Within DFT (PBEsol), Zr3AlC2 MAX phase is found to have a crystal density of 5.75 g/cm^3, a ΔE vs. competing phases of 3 meV per atom and a DOS at EF of 0.29 per eV per atom. When Zr3AlC2 (P63/mmc) is measured, the density is 5.77 g/cm³ (theoretical density from lattice parameters). Within derived from HSE06, and from the study of a defect (r2SCAN+rVV10, against HSE06's band edges), the point defect Zr_As in GeAs4Se7 (#164) is found to have an E_form of ionized Zr at the CBM of 0.79 eV. Within DFT (r2SCAN), AgPt2Se3 (#164) is found to have a magnetic moment of 0.00 μB per atom. CeTiGe (I4/mmm) was studied in DFT (r2SCAN), where its largest local moment equals 1.16 μB, its Js equals 0.51 T, its absolute spin polarisation at the Fermi level equals 66 % and its E(lowest non-FM order) − E(FM) equals 44 meV per magnetic atom. Zr8C5 (#166) was studied in DFT (r2SCAN), where its V/N equals 16.1 A^3/atom. Hf3Zr9O4 (R32) was studied in DFT (r2SCAN), where its enthalpy of formation equals -1.50 eV/atom. Within hybrid DFT (HSE06), RbCdGeAs2 (#2) is found to have a theoretical minimum vertical gap between the valence and conduction bands of 1.44 eV. the ZrNi4As2(211) surface (#136) was studied in r2SCAN+rVV10, where its work function Φ equals 4.57 eV. Within r2SCAN+rVV10, hcp Mg (P63/mmc) is found to have a shear modulus of elasticity of 22 GPa and a Young's modulus of 56 GPa. In the lab, Mg (P63/mmc) shows a shear modulus of 16.2 GPa and a Young's modulus of 44 GPa (hcp). Within DFT (r2SCAN), Zr3SiO8 (#121) is found to have a magnetic moment of 0.00 μB per atom. orthorhombic Y2Mo3O12 (#60) was studied in r2SCAN+U, where its magnetic moment equals 0.00 μB per atom. Ca16Zr15MoO48 (#2) was studied in r2SCAN0 (remark: the magnetic order is undecided), where its largest local moment equals 1.10 μB and its Js equals 0.02 T.